Calculated properties

Q: What does r²SCAN+rVV10 give for the reaction Hf(NMe2)4 → HfC8H24N4(H)* (in which the surface's O-H bond parts, with what it took from the surface in brackets; Hf(NMe2)4 = tetrakis(dimethylamido)hafnium) at a full inhibitor layer of butylphosphonic acid (bound by BuPO3H2 + OH* → PC4H10O3* + H2O; 3.3 per nm²) on non-crystalline HfO2 with 6.7 surface OH groups per square nanometer (1.19 nm² of surface per supercell) (remark: not checked against measurements; an unconfirmed saddle; one patch of a glass that a learned potential made)?
A: The transition-state energy referenced to the reactants at infinite separation is 0.42 eV, the activation energy Ea referenced to the adsorbed state is 1.20 eV and the ΔETS = ETS(with inhibitor) − ETS(without inhibitor), best site on each surface is 2.87 eV.

Q: What does LDA give for TiO2:Al (rutile, 2 Al_Ti + 1 V_O in 16 f.u.) (film orientation: (110), strain: 50% of that for lattice match to MoO2, configuration: lowest-energy found, space group: Cm, axes: ideal rutile (a ≤ b)) (remark: the same calculation in r2SCAN+rVV10 missed its lab check; the rutile cell can't hold a distortion that may lower it; for one orientation of the dopants; the cell is polar, so this may be a frozen ferroelectric's response; r2SCAN+rVV10 missed a lab check of how strain shifts anatase's soft mode; undoped rutile TiO2 comes out much too soft)?
A: The frequency of the a-polarised soft phonon is 70 1/cm, the frequency of the soft mode polarized along b is 70 1/cm, the soft-mode frequency along the c axis is 74 1/cm, the soft-mode fraction of the ionic dielectric constant along a is 0.34, the soft-mode dielectric strength normalised to the sum over all polar phonons (E ∥ b) is 0.34 and the relative contribution of the soft mode to the lattice dielectric constant along c is 0.51.

Task: estimate the r²SCAN result for interstitial H in amorphous InGaZnO4 (mean over sites) (remark: a learned potential made the glass; not checked against measurements; in r2SCAN it would probably ionise first at some sites).
Answer: lowest saddle-point energy relative to the initial site for one H hop between metals, q = -1 0.78 eV

Q: What does transition-state theory on rev-vdW-DF2//r²SCAN+rVV10 (no better than guessing on published processes) give for the initial uptake of tricarbonyl(1,3-cyclohexadiene)ruthenium after the inhibitor trimethoxy(propyl)silane (100 Pa; a layer with a one-molecule gap in each cell wherever it stays) on bare Ru(0001) versus methylated amorphous SiO2 (a model of SiOCH), with 2.8 Si-CH3 and 1.4 OH per nm² (P_prec = 10 Pa) (remark: this method missed its lab check on sticking probabilities; first steps on ideal surfaces, not a film's selectivity; one patch of a glass that a learned potential made; the limits are for a further step that takes 1 s or no time; the slab may have a lower form; this approach missed its lab check on selectivity; uptake on Ru(0001) may be too high)?
A: The lower bound on the base-10 logarithm of the uptake rate on Ru(0001) relative to SiOCH at 150 °C is 15.1, the lower bound on the base-10 logarithm of the uptake rate on Ru(0001) relative to SiOCH at 250 °C is 13.5, the lower bound on the base-10 logarithm of the uptake rate on Ru(0001) relative to SiOCH at 350 °C is 12.4, the upper bound of log_10(r_Ru(0001)/r_SiOCH), r = uptake rate, at 150 °C is 17.6, the upper bound of log_10(r_Ru(0001)/r_SiOCH), r = uptake rate, at 250 °C is 15.3 and the upper bound of log_10(r_Ru(0001)/r_SiOCH), r = uptake rate, at 350 °C is 13.7.